r2SCAN+rVV10 gives the reaction Si(nPr)(OMe)3 → Si(nPr)(OMe)2* + OMe* (Si(nPr)(OMe)3 = trimethoxy(propyl)silane) on clean Ru(0001) (surface cell area 1.01 nm²) (remark: not checked against measurements) a reaction energy with the products still adsorbed and the surface annealed, referenced to the separated reactants of -2.34 eV. rev-vdW-DF2//r2SCAN+rVV10 predicts that the reaction W(CO)5* → W(CO)4* + CO* (further dissociation; following W(CO)6 → W(CO)5* + CO*; the grafted W is bonded to four Mo of the surface) on bare Mo(110) (1.12 nm² cell) (remark: not checked against measurements; the initial surface has a lower form) has a Δ_rE of 0.29 eV and a ΔE_r to the product at the lowest-energy site found of 0.01 eV.